DFT results

Crystal & Space group & Case & Method & Remark & Result \\
\hline
MgZnGeO₄ & C2/m & substitutional N on the O site (site 1 of 3), with 6.25% nitrogen & DFT (PBE) & - & a 10.39 angstrom; cell length b 6.165 angstrom; c lattice constant 5.055 angstrom; average nearest-neighbor distance at the doped site 1.787 angstrom; relative change in mean atomic volume 0.336 % \\
CoNiSi4 & P4/mmm & neutral Ni-on-Si antisite, 24-atom cell, from the pure elements & RPBE & doubtful: it includes the strain energy of another functional's geometry & energy of formation 0.87 eV \\
ZrSSe & P3m1 & - & MACE-MPA-0+D3(BJ) (machine-learned potential) & - & atomic volume 23.4 Å³ per atom \\
HfVSe₄ & P2/m & - & DFT (PBE) & doubtful: it includes the strain energy of another functional's geometry & E_f -0.98 eV per atom \\
gamma-SnF2 & P41212 & (001) surface, 6.2 Å film & DFT (PBEsol) & - & surface energy 0.39 J m-2 \\
In₄GaAs₂Sb₃ & Cm & - & DFT (PBEsol) & - & atomic volume 30.9 Å³ per atom \\
rock-salt lithium chloride & Fm3̄m & (001)-oriented surface, 5.1-Å-thick slab & HSEsol & - & electron affinity χ 1.10 eV \\
MnP-type NiSi & Pnma & (001) surface, 11.2 Å film & DFT (PBE) & - & surface energy 1.86 J m-2 \\
Sn₄SSe₇ & Pm & substitutional I on the Se site (site 4 of 7), site fraction 1/14 & DFT-LDA & doubtful: it includes the strain energy of another functional's geometry & ΔE_sub -0.40 eV \\
HfZrS₄ & C2/m & - & PBE+D3(BJ) & - & a 13.07 angstrom; cell length b 3.617 angstrom; c lattice constant 6.262 angstrom; calculated density 5.087 g/cm³; ⟨d_NN⟩ 2.539 angstrom; cell angle beta (conventional cell) 118.6 ° \\
zinc-blende SiGe & F-43m & - & DFT (PBE) & - & atomic volume 21.9 Å³ per atom \\
HZO (HfZrO₄) & Pmmn & (100)-oriented surface, 3.6-Å-thick slab & DFT (PBE) & - & calculated minimum direct energy gap 3.784 eV \\
YScInN₃ & I4mm & (110)-oriented surface, 9.4-Å-thick slab & r²SCAN+rVV10 & - & electron affinity χ 2.59 eV \\
HfTi2N3 & P-3m1 & (10-10) surface, 10.7 Å film & DFT (PBE) & - & surface energy 2.45 J m-2 \\
Hf₂Zr₂CN₃ & R3̄m & neutral Zr vacancy defect, supercell size: 32 atoms, reference: pure elements & DFT (r2SCAN) & doubtful & energy of formation 2.95 eV \\
ZrNb₃C₄ & R3̄m & - & DFT (PBE) & - & DOS within ~0.4 eV of E_F 0.334 states/eV per atom \\
1T-hafnium disulphide & P3̄m1 & ultrathin sheet, 3 layers thick & DFT-LDA & - & electron affinity χ 5.49 eV \\
ScAlO3 & R32 & - & DFT (PBE) & - & elastic stiffness constant C13 117.0 GPa; elastic stiffness constant C33 311.0 GPa; elastic stiffness constant C44 94.35 GPa \\
MnCoAlSi & F4̄3m & - & DFT (PBEsol) & - & lowest ω_opt(Γ) (< 0 if imaginary) 248.8 cm-1 \\
MgCo2O4 & Cmcm & - & PET-OMat-S (machine-learned potential) & - & atomic volume 8.8 Å³ per atom \\
AlIn2GaO6 & R3 & - & DFT (PBEsol) & - & calculated density 6.439 g/cm³; ⟨d_NN⟩ 1.977 angstrom; a 5.236 angstrom; c lattice constant 13.76 angstrom; average distance d_avg from In to the 6 nearest atoms 2.182 angstrom; average distance d_avg from Al to the 6 nearest atoms 1.949 angstrom \\
MgLiBi & F4̄3m & (110)-oriented surface, 11.6-Å-thick slab & rSCAN & doubtful: it includes the strain energy of another functional's geometry & surface energy -0.08 J m-2 \\
yttrium monophosphide (YP) & Fm3̄m & (001)-oriented surface, 16.8-Å-thick slab & DFT (PBEsol) & - & E_vac − E_F 4.19 eV \\
AlBNP & P3m1 & (112̄0)-oriented surface, 4.8-Å-thick slab & PET-OMat-S (machine-learned potential) & - & surface energy 1.32 J m-2 \\